Simulation summary

compound & symmetry & system & method & remark & result \\
\hline
ZnInGaO4 & R3m & F on O's site, ordered model, (1 Ga + 3 Zn)-coordinated O site, charge +1, no free-carrier scattering, 1e20 defects/cm³ & r²SCAN + T-matrix and Boltzmann transport & this method missed its lab check on dopants that give free carriers; the real, disordered material conducts heat much less well & mean phonon-defect scattering rate from the mass change alone (0.5 THz) 1.1e-05 ns⁻¹; mean phonon-defect scattering rate from the mass change alone (1 THz) 0.00017 ns⁻¹; mean phonon-defect scattering rate from the mass change alone (1.5 THz) 0.00087 ns⁻¹; mean phonon-defect scattering rate from the mass change alone (2 THz) 0.0030 ns⁻¹; mean phonon-defect scattering rate from the mass change alone (3 THz) 0.023 ns⁻¹; mean phonon-defect scattering rate from the mass change alone (4 THz) 0.043 ns⁻¹ \\
reaction dmbd* → CH3C(CH)C(CH2)CH3* + H* on Ru/Si-terminated CsCl-type RuSi(110) & - & dmbd: 2,3-dimethylbutadiene & optB88-vdW//rev-vdW-DF2 & the same calculation in rev-vdW-DF2 missed its lab check & activation barrier from the adsorbed reactant 1.29 eV; energy of the transition state relative to the gas-phase reactant -0.12 eV \\
H loss from cyclo[CH(CH$_3$)CH$_2$CH$_2$CH$_2$CH$_2$]* to the surface, giving cyclo[C(CH$_3$)CH$_2$CH$_2$CH$_2$CH$_2$]* + H*, on Al/Sc-terminated Al$_3$Sc(111) & - & - & harmonic transition-state theory on RPBE//rev-vdW-DF2 & - & log10 of the backward rate constant in s⁻¹ (300 °C, per site at unit coverages) 7.4; log10 of the reaction probability per collision from the gas (300 °C) -18.6 \\
MgAl2O4 spinel & Fd-3m & Cr on Al's site & r²SCAN & - & unpaired electrons (charge +2) 1; unpaired electrons (charge +1) 2; unpaired electrons (charge 0) 3; unpaired electrons (charge -1) 4; local moment on the Cr atom (charge +2, in its PAW sphere) 1.13 μB; local moment on the Cr atom (charge +1, in its PAW sphere) 1.86 μB \\
unsupported (001) nanosheet comprising 5 cationic layers of orthorhombic Pca21-ZrO$_2$ & - & bulk P ∥ c, clean slab, +/− faces set by P as cut & one-shot HSE06 on r²SCAN+rVV10 orbitals and geometries & not checked against measurements; the film left that phase as it relaxed, and what it became depends on the search; the k-mesh can miss a band edge & ionisation energy (polarization's positive face) 7.74 eV; ionisation energy (polarization's negative face) 7.99 eV; electron affinity (polarization's positive face) 2.95 eV; electron affinity (polarization's negative face) 3.20 eV; computed band gap (counting any surface states) 4.79 eV \\
Cu & Fm-3m, no. 225 & step running along the [001] direction on the (110) facet, non-reconstructed, one atomic layer in height & PBEsol & the same calculation in r2SCAN+rVV10 missed its lab check & step formation energy per length (extrapolated to an isolated step from terraces 3.8 to 13.9 Å wide) 44.6 meV/Å \\
Ge DB with Ge_2O backbonding near the Al$_2$O$_3$/Ge(001) interface & - & 0.3 Å into the Ge from interface 2, the lower (001) face of Ge against Al2O3, total charge +1, reaction: Ge-H → bare Ge + H in a nearby bond & r²SCAN + harmonic transition-state theory & one path at one site in one model; a route with other bond changes is lower; a carrier stays in the bands, so the reacting atoms have another charge; only H's modes are counted; no tunnelling; not checked against measurements & kinetic isotope effect on the forward rate, hydrogen over deuterium (at 125 °C) 2.1; kinetic isotope effect on the forward rate, hydrogen over deuterium (at 400 °C) 1.7; kinetic isotope effect on the reverse rate, hydrogen over deuterium (at 125 °C) 1.7; kinetic isotope effect on the reverse rate, hydrogen over deuterium (at 400 °C) 1.5 \\
substitutional Ta at the Al site 2.1 Å below the Al/Co-terminated CoAl(110) surface & - & - & BEEF-vdW on rescaled rev-vdW-DF2 geometries & the same calculation in rev-vdW-DF2 missed its lab check on pure metals & substitution energy (Ta taken from solid Ta, Al returned to solid Al) 0.36 eV; segregation energy (from the like site 4.1 Å deep, negative if this site is favored) -0.39 eV \\
NH$_3$* on Ir(111) at an acac precoverage of 1.9 nm⁻² & - & 1.61 nm² cell, acac: acetylacetonate & r²SCAN+rVV10//rev-vdW-DF2 & the same calculation in rev-vdW-DF2 missed its lab check on clean surfaces; the clean surface's cell may differ in width & change in adsorption energy from the clean surface (positive if weaker) -0.13 eV \\
short-circuited Re(0001)/wurtzite Al$_{0.67}$Sc$_{0.33}$N(0001)/Re(0001) capacitor & - & film thickness 8 cation layers, ordered zigzag chains of the minor cation, hcp Re constrained to the film's in-plane lattice, abrupt junctions, one domain & RPBE on r²SCAN+rVV10 geometries & the same calculation in HSE06 missed its lab check & electron barrier (interface that the polarization points away from) 1.04 eV; electron barrier (interface that the polarization points toward) 1.17 eV; hole barrier (interface that the polarization points away from) 1.95 eV; hole barrier (interface that the polarization points toward) 1.82 eV \\
the gas-phase reaction Al(N(CH3)2)I2 → Al(N(CH3)2)I + I & - & - & rev-vdW-DF2//PBE0-D3(BJ) & not checked against measurements & reaction enthalpy at 298 K 319.1 kJ/mol \\
amorphous InGaZnO_x (In/Ga/Zn molar ratio 3/1/1) & - & O atom (neighbours Ga at 1.89 Å (which has 4 O), Zn at 1.91 Å (5 O), In at 2.11 Å (5 O), In at 2.29 Å (5 O)), quenched structure 4, no defects & r²SCAN & not checked against measurements; a learned potential made the glass & initial-state O 1s binding-energy shift (relative to its element's mean in the defect-free film) 0.40 eV \\
aqueous-phase Si–O bond scission in the SiO$_2$ cluster model Si(OH)$_3$-OSi(OH)$_3$ by HF in the presence of HCl & - & 3 extra explicit H2O, [preassociated etchant] = 1 M, associative alternative to the lowest-energy path found & ωB97M-V/SMD//B3LYP-D4 & this method missed its lab check & Gibbs energy barrier at 25 °C (largest rise from the reactants or any minimum reached first) 55.2 kJ/mol \\
a 5-atom Co cluster on bare monoclinic HfO2(-111) & - & lowest form found, unreacted with the surface & PBEsol & the same calculation in r2SCAN+rVV10 missed its lab check & energy per atom relative to the bulk metal 1.96 eV; binding energy per atom against free atoms (positive if bound) 3.86 eV; energy to split into adsorbed clusters of 3 and 2 atoms 2.42 eV \\
gaseous SnH3F⁺ & - & doublet, rearranged, cation of: fluorotrihydridotin & ωB97X-D3(BJ) & - & highest Hirshfeld spin population on one H atom 0.12; Hirshfeld spin population on the F atom 0.01 \\
SiHCl3 adsorbed on Si-terminated TaSi2(10-12) & - & - & rev-vdW-DF2 & some starts fell apart, so it may be short-lived & zero-point energy change on adsorption 0.02 eV; net Bader charge on the adsorbate -0.04 e; work function change on adsorption (one adsorbate per 1.53 nm²) -0.26 eV; highest harmonic wavenumber of the adsorbate 2236 cm-1 \\
L12 ScPt3 & Pm-3m & r2SCAN structure & r²SCAN+SOC + Boltzmann transport with a constant mean free path & not checked against measurements & transverse orbital magnetoresistance Δρ/ρ (averaged over three axes, with field times mean free path at 100 T nm) 0.62 %; transverse orbital magnetoresistance Δρ/ρ (averaged over three axes, with field times mean free path at 1000 T nm) 24 %; longitudinal orbital magnetoresistance Δρ/ρ (averaged over three axes, with field times mean free path at 100 T nm) 0.41 %; longitudinal orbital magnetoresistance Δρ/ρ (averaged over three axes, with field times mean free path at 1000 T nm) 18 % \\
the gas-phase dissociation SiH3(OAc) → SiH2(OAc) + H & - & - & r²SCAN-D4//ωB97X-D3(BJ) & not checked against measurements & bond dissociation energy at 0 K 3.77 eV \\
MgO & - & P on the O site, neutral charge state, 1 unpaired electron, defect concentration 1 × 10²⁰ cm⁻³ & HSE06 (partly with r²SCAN force constants) + T-matrix and Boltzmann transport & the same calculation in r2SCAN missed its lab check; leaves out scattering by the defect's spin or reorientation; the change in the bonds probably reaches beyond the atoms calculated & mean phonon-defect scattering rate from the force-constant change alone (2 THz) 1.9 ns⁻¹; mean phonon-defect scattering rate from the force-constant change alone (3 THz) 13 ns⁻¹; mean phonon-defect scattering rate from the force-constant change alone (4 THz) 62 ns⁻¹; mean phonon-defect scattering rate from the force-constant change alone (6 THz) 330 ns⁻¹; mean phonon-defect scattering rate from the force-constant change alone (8 THz) 220 ns⁻¹; mean phonon-defect scattering rate from the force-constant change alone (12 THz) 250 ns⁻¹ \\
amorphous SiO$_2$ with an amorphous Al$_2$O$_3$ overlayer & - & Si atom (bonded to 3 O at 1.64 to 1.72 Å and 1 Al at 2.58 Å; 1.3 Å from the defect's centre; 0.2 Å into the amorphous SiO2 from the interface) at an O vacancy (charge 0; 0.5 Å into the amorphous SiO2 from the interface) in a stack & r²SCAN ΔSCF on HSE06 geometries & atoms' shifts narrowly missed their lab check; one small model of the interface; the frozen core made Si's shifts 12% too large in test molecules & core-level Si 2p binding-energy shift (relative to the mean line inside the amorphous SiO2 without the defect) -0.91 eV \\
amorphous InGaZnO_x (In/Ga/Zn molar ratio 1/1/2) & - & Zn atom (bonded to 4 O; 2.34 Å from the defect) at interstitial H (charge -1; as a hydroxyl; nearest metals Zn at 2.3 Å, Zn at 2.3 Å, Ga at 2.5 Å, Ga at 2.8 Å and In at 3.0 Å) & HSE06 on r²SCAN geometries & such values missed their lab check; a learned potential made the glass; metals trap two of the electrons, and in HSE06 such forms are almost never as stable as charge +1 & quadrupole coupling C_Q of ⁶⁷Zn 28.1 MHz \\
bare (111)-oriented silver surface & - & ordered monolayer of the thiol C6H5F9S (R-SH → RS* + ½ H2, R = 1H,1H,2H,2H-perfluorohexyl) & r²SCAN+rVV10 on rev-vdW-DF2 geometries & this kind of calculation missed its lab check; without the metal adatoms that real thiolates bind & packing density with the lowest energy per molecule (out of 2.32, 2.78 and 3.47) 2.32 molecules/nm² \\
amorphous indium-gallium oxide (1:1 In:Ga) & - & O atom (neighbours In at 2.08 Å (which has 5 O), In at 2.14 Å (6 O), In at 2.18 Å (6 O)), quenched structure 1, no defects & LAK ΔSCF on r²SCAN geometries & not checked against measurements; a learned potential made the glass & core-level O 1s binding-energy shift (relative to its element's mean in the defect-free film) -0.89 eV \\
anatase TiO$_2$:Ga,Li (2 Ga replacing Ti, 2 interstitial Li, 8-formula-unit cell) & - & most stable configuration found, fully relaxed cell & r²SCAN+rVV10 & this method missed its lab check; functionals give different forms of the rutile cell; these methods wrongly put other TiO2 phases below rutile & energy relative to the rutile phase -46.5 meV per formula unit \\